First-principles data

Task: estimate the r²SCAN result for HfAu4In (C2/m).
Answer: E_f -0.42 eV/atom

Task: estimate the r2SCAN+rVV10 shifted to the HSE06 gap result for C17H16O5 (P-1).
Answer: n (λ = 589 nm, E at 13° to a) 1.56, refractive index n at 16° from [010] (λ = 589 nm) 2.03 and 589 nm index of refraction with vibration direction nearly normal to (001) 2.72

Q: What does HSE give for Y3In3PaSe8 (R-3m)?
A: The calculated minimum vertical gap between the valence and conduction bands is 1.41 eV.

Q: What does r2SCAN+U give for Ra2TaMoO6 (Fm-3m)?
A: The volume is 14.4 A^3/atom.